compound	symmetry	method	remark	result
film of SiC(100) (F-43m) on orthorhombic Sr$_{3}$GeO(010)	-	r2SCAN+rVV10	-	work of separation 2.33 J/m²; shortest distance across 1.60 Å; interface dipole 3.40 eV
film of rutile-type RuO$_{2}$(101) on trigonal La$_{2}$O$_{3}$(0001)	-	r2SCAN+rVV10	this method failed a lab check: work of separation	work of separation 1.49 J/m²
Fm-3m CaTe(100) on I4/mmm Ca4P2O(001), fit 2	-	r2SCAN+rVV10 with HSE06 band edges	-	valence offset (film less substrate) -0.338 eV; conduction offset (film less substrate) -0.350 eV
Pm-3m BaZrO3(110) on Pnma LaInO3(001)	-	r2SCAN+rVV10 with HSE06 band edges	-	valence offset (film less substrate) -0.440 eV; conduction offset (film less substrate) -0.111 eV
film of rhombohedral RbSmS$_{2}$(10-14) on hexagonal PrBr$_{3}$(10-10)	-	r2SCAN+rVV10	-	work of separation 0.357 J/m²; shortest distance across 2.91 Å; interface dipole -1.45 eV
film of tetragonal SnO$_{2}$(100) on cubic Si(110), lattice match 2	-	r2SCAN+rVV10 with HSE06 band edges	-	valence offset (film less substrate) -2.96 eV; conduction offset (film less substrate) -1.22 eV
film of orthorhombic ZrGe$_{2}$(010) on orthorhombic perovskite BaTiO$_{3}$(010)	-	r2SCAN+rVV10	this method failed a lab check: work of separation	work of separation 1.58 J/m²
film of hexagonal Mg(0001) on trigonal Ta$_{2}$C(0001)	-	r2SCAN+rVV10	-	work of separation 3.36 J/m²; shortest distance across 3.02 Å; contact potential -1.17 eV
film of trigonal MgI$_{2}$(0001) on trigonal CaZn$_{2}$P$_{2}$(0001)	-	r2SCAN+rVV10 with HSE06 band edges	-	valence offset (film less substrate) -2.66 eV; conduction offset (film less substrate) -0.0154 eV
1L-LaOBr/1L-HfNBr	-	r2SCAN+rVV10	-	binding energy 11.7 meV/Å²; spacing 3.52 Å; interface dipole -0.000674 eV
cubic TiN(100) on top of B1 LuN(100)	-	r2SCAN+rVV10 with HSE06 band edges	this method failed a lab check: a barrier's change between two metals on one substrate	electron barrier -0.0855 eV; hole barrier 1.15 eV
film of C54 RuAl$_{2}$(111) on trigonal Si$_{3}$N$_{4}$(10-10)	-	r2SCAN+rVV10 with HSE06 band edges	-	valence offset (film less substrate) 2.40 eV; conduction offset (film less substrate) -3.15 eV
SrSn0.25Zr0.75O3/KNbO3 heterostructure (substrate: SrSn0.25Zr0.75O3(001))	-	a dielectric-dependent hybrid + SOC	-	hole barrier from the first layer into the second -0.788 eV; calculated first layer's gap 6.24 eV; calculated second layer's gap 2.70 eV
Fm-3m Co2MnAl(110) on Fd-3m ZnCr2O4(110)	-	r2SCAN+rVV10	-	shortest distance across 1.95 Å; interface dipole -0.206 eV
LuNiBC	P4/nmm	r2SCAN+rVV10	-	work of adhesion to MgO(001) by r2SCAN+rVV10 0.57 J/m²
film of CrB-type NiB(010) on cubic GaN(100)	-	r2SCAN+rVV10	-	shortest distance across 1.38 Å; interface dipole -2.05 eV
P42/nmc HfO2(001) on R-3m CdCN2(01-12), fit 2	-	r2SCAN+rVV10 with HSE06 band edges	-	valence offset (film less substrate) -2.20 eV; conduction offset (film less substrate) 0.511 eV
film of tetragonal Sn(100) on cubic ScAl$_{3}$(111)	-	r2SCAN+rVV10	-	work of separation 1.67 J/m²; shortest distance across 2.80 Å; contact potential -0.132 eV
hexagonal MoC(10-11) on top of cubic Mg$_{2}$Ge(111)	-	r2SCAN+rVV10 with HSE06 band edges	this method failed a lab check: a barrier's change between two metals on one substrate	electron barrier 0.0667 eV; hole barrier 0.354 eV
film of cubic NaF(100) on cubic CaSe(100)	-	r2SCAN+rVV10	-	work of separation 0.355 J/m²; shortest distance across 2.46 Å; interface dipole -1.43 eV
film of cubic Cu$_{3}$NbSe$_{4}$(110) on tetragonal CuGaSe$_{2}$(110)	-	r2SCAN+rVV10 with HSE06 band edges	-	valence offset (film less substrate) 0.0429 eV; conduction offset (film less substrate) 0.828 eV
film of cubic TaN(100) on cubic InSb(100)	-	r2SCAN+rVV10	-	shortest distance across 2.92 Å; interface dipole -1.09 eV
Fm-3m Al(100) on P6/mmm VB2(10-11)	-	r2SCAN+rVV10	-	work of separation 2.64 J/m²; shortest distance across 2.19 Å; contact potential -0.447 eV
hexagonal Zr(10-10) on top of orthorhombic Cu$_{3}$AsS$_{4}$(110)	-	r2SCAN+rVV10 with HSE06 band edges	this method failed a lab check: a barrier's change between two metals on one substrate	electron barrier 0.378 eV; hole barrier 0.591 eV